Simulation summary

Compound; System; Theory; Density of states within about 0.2 eV of the Fermi level [states/eV per atom]; Mean Fermi velocity [10⁵ m/s]; Energy relative to the unstrained cell [meV/atom]; Uniaxial stress, positive in tension [GPa]
β′-RuTa; +2.4% [100] uniaxial strain; DFT (PBE); 1.041; 4.541; 5.783; 4.847